First-principles data

With DFT (PBEsol), we obtain for K2BiCPO7 (P21/m, no. 11) (ε_[100] = +3%, uniaxial) an E_strain of 1.251 meV/atom and a uniaxial normal stress (compression negative) of 0.976 GPa.

With r2SCAN meta-GGA, we obtain for a sheet of AlI3 (+3% biaxial strain in its plane) an E_strain of 11.06 meV/atom and a mean in-plane 2D stress (positive = tensile) of 1.061 N/m.

With r2SCAN meta-GGA, we obtain for ordered Cd0.5Hg0.5Se0.5Te0.5 (P3m1, no. 156) ([0001]–[11-20] shear strain: +6.75%) an E_strain of 5.094 meV/atom and a τ of 0.743 GPa.

Calculations on ilmenite-type MnSnO3 (+1.5% strain along [1-100], no Poisson relaxation) with PET-OMat-S (machine-learned potential) yield an E_strain of 2.159 meV/atom and a uniaxial normal stress (compression negative) of 3.648 GPa.

Calculations on ordered In0.5Ga1.5O3 (R3, no. 146) (ε_[0001] = -1.5%, uniaxial) with PET-MAD-S 1.6+D3(BJ) (machine-learned potential) yield an E_strain of 1.895 meV/atom and a uniaxial normal stress (compression negative) of -3.938 GPa.

Calculations on YSc2GaN4 (P4/mmm, no. 123) (under biaxial strain of -0.75% in the (001) plane) with DFT (PBE) yield an E_strain of 1.404 meV/atom and a mean in-plane normal stress in the tension-positive convention of -2.384 GPa.

Calculations on NbVO4 (Cmmm, no. 65) (ε_[001] = +1.5%, uniaxial) with MACE-MPA-0 (machine-learned potential) yield an E_strain of 2.028 meV/atom and a uniaxial normal stress (compression negative) of 3.724 GPa.

Calculations on AuAlSb4O12 (P2/m) (+1.6% biaxial strain in the (010) plane, other dimensions held) with PET-MAD-S 1.6 (machine-learned potential) yield an E_strain of 5.269 meV/atom and a mean in-plane normal stress in the tension-positive convention of 4.253 GPa.

With TPSS, we obtain for CdTe ((110) biaxial strain, ε∥ = +1%, ε⊥ = 0) an E_strain of 1.784 meV/atom and a mean in-plane normal stress in the tension-positive convention of 0.784 GPa.

With PET-MAD-S 1.6+D3(BJ) (machine-learned potential), we obtain for c-Na3PS4 (+4.5% strain along [111], no Poisson relaxation) an E_strain of 3.753 meV/atom and a uniaxial normal stress (compression negative) of 1.232 GPa.

Calculations on Cs6OBr4 (R-3c, no. 167) (under biaxial strain of -1.5% in the (10-10) plane) with PET-OMAD-S (machine-learned potential) yield an E_strain of 1.420 meV/atom and a mean in-plane normal stress in the tension-positive convention of -0.366 GPa.

Calculations on Mo (Im-3m) (+1.5% biaxial strain in the (001) plane) with EAM (force field) yield an E_strain of 10.79 meV/atom and a mean in-plane normal stress in the tension-positive convention of 7.245 GPa.

Calculations on GaAl3O6 (R3) (+4.5% shear strain between [1-100] and [11-20]) with PBE+D3 (remark: doubtful: it includes the strain energy of another functional's geometry) yield an E_strain of 7.723 meV/atom.

Calculations on Fe7Co5Ni2 (P2/m, no. 10) (under biaxial strain of -1% in the (001) plane) with PET-OMat-S (machine-learned potential) yield an E_strain of 1.203 meV/atom and a mean in-plane normal stress in the tension-positive convention of -1.505 GPa.

Calculations on Ba2TiSnO6 (P4/mmm) (+1.5% biaxial strain in the (001) plane, other dimensions held) with rigid-ion Morse (force field) yield an E_strain of 6.518 meV/atom and a mean in-plane normal stress in the tension-positive convention of 4.978 GPa.

With PET-OMAD-S (machine-learned potential), we obtain for Ba2PbTiO6 (Pmm2, no. 25) (-3.6% strain along [100], no Poisson relaxation) an E_strain of 14.43 meV/atom and a uniaxial normal stress (compression negative) of -8.763 GPa.